With ωB97M-V//ωB97X-D3(BJ), we obtain for gaseous GaCl3(CO) (name: carbonyltrichlorogallium) (remark: not checked against measurements) an IE_v of 11.58 eV, an adiabatic ionization energy (AIE) of 10.81 eV, an electron affinity at the fixed neutral geometry of 0.12 eV, an EA_adiab of 1.82 eV and a vertical detachment energy (VDE) of the anion of 3.07 eV. With CCSD(T)//ωB97X-D3(BJ), we obtain for gaseous C2F3 (name: trifluorovinyl radical) (remark: not checked against measurements) an IE_v of 10.68 eV, an electron affinity at the fixed neutral geometry of 1.56 eV and a vertical detachment energy (VDE) of the anion of 3.03 eV. Calculations on gaseous GaMe(NH2)2 (name: diamido(methyl)gallium) with r2SCAN-D4//ωB97X-D3(BJ) (remark: this method's mean absolute error is over its lab check's limit) yield an IE_v of 8.40 eV. Calculations on gaseous LaCl2(SH) (name: dichloro(sulfanyl)lanthanum) with PBE0-D3(BJ)//ωB97X-D3(BJ) (remark: not checked against measurements) yield an IE_v of 9.71 eV, an adiabatic ionization energy (AIE) of 8.81 eV, an electron affinity at the fixed neutral geometry of 1.31 eV, an EA_adiab of 1.39 eV and a vertical detachment energy (VDE) of the anion of 1.50 eV. Calculations on gaseous TaH2Cl2 (name: dichlorodihydridotantalum) with r2SCAN-D4//ωB97X-D3(BJ) (remark: not checked against measurements) yield an IE_v of 7.90 eV, an adiabatic ionization energy (AIE) of 7.65 eV, an electron affinity at the fixed neutral geometry of 1.10 eV, an EA_adiab of 1.37 eV and a vertical detachment energy (VDE) of the anion of 1.81 eV. With CCSD(T)//ωB97X-D3(BJ), we obtain for gaseous CuHF (name: fluorohydridocopper) (remark: not checked against measurements) an IE_v of 12.31 eV, an AIE (cation rearranges) of 7.00 eV, an electron affinity at the fixed neutral geometry of 3.07 eV, an EA_adiab of 3.08 eV and a vertical detachment energy (VDE) of the anion of 3.22 eV. Calculations on gaseous GeMe2(CF3) (name: dimethyl(trifluoromethyl)germanium) with B2GP-PLYP-D3(BJ)//ωB97X-D3(BJ) (remark: not checked against measurements) yield an IE_v of 8.29 eV, an adiabatic ionization energy (AIE) of 7.23 eV, an electron affinity at the fixed neutral geometry of 1.23 eV, an EA_adiab of 2.01 eV and a vertical detachment energy (VDE) of the anion of 2.62 eV. With r2SCAN-D4//ωB97X-D3(BJ), we obtain for gaseous SnEtCl (name: chloro(ethyl)tin) (remark: not checked against measurements) an IE_v of 8.26 eV, an adiabatic ionization energy (AIE) of 7.89 eV, an electron affinity at the fixed neutral geometry of 1.16 eV, an EA_adiab of 1.35 eV and a vertical detachment energy (VDE) of the anion of 1.41 eV.